Simulation summary

crystal; symmetry; method; remark; mean electron effective mass [electron masses]
Na2Ca2PAs; No. 99; r²SCAN; doubtful; 0.26